{"formula": "Pd3Cu2", "sg": "No. 123", "xc": "SG4", "remark": "doubtful: it includes the strain energy of another functional's geometry", "energy of formation [eV per atom]": -0.1}